Formula	Symmetry	Method	n-type doping limit below the conduction band minimum [eV]	Lowest Fermi level attainable by p-type doping, referenced to the VBM [eV]
GaSiSe	R-3m	the study of doping limits (r²SCAN+rVV10, against HSE06's band edges)	-0.03	-0.74